DFT results

MACE-MPA-0 (machine-learned potential) run on (101) Rh5FeMg4 surface (P4/mmm), slab thickness = 6.0 Å finished: surface energy = 1.8 J m⁻²
r2SCAN+SOC run on CdHgZnSe3 (Cm), (010) surface, 10.5 Å film (remark: doubtful: it includes the strain energy of another functional's geometry) finished: surface energy = 0.3 J m⁻²
EAM (force field) run on (001) Pd2PtZr surface (Cmcm), slab thickness = 6.9 Å finished: surface energy = 1.7 J m⁻²
r2SCAN run on (100) FeSeO4 surface (Pmn21), slab thickness = 11.9 Å (remark: not the ground state) finished: surface energy = 0.5 J m⁻²
PET-OMat-S (machine-learned potential) run on (101) NiCr4V5 surface (P4/mmm), slab thickness = 8.5 Å finished: surface energy = 2.9 J m⁻²
MACE-MPA-0 (machine-learned potential) run on BaIr2GaSn (P4/nmm), (100) surface, 8.9 Å film finished: surface energy = 0.9 J m⁻²
TM run on Z phase (CrTaN), (100)-oriented surface, slab thickness = 6.0 Å (remark: doubtful: it includes the strain energy of another functional's geometry) finished: surface energy = 3.7 J m⁻²
HSE06 run on LaNi2Si2 (P4/nmm), (100) surface, 6.1 Å film (remark: doubtful: it includes the strain energy of another functional's geometry) finished: surface energy = 1.5 J m⁻²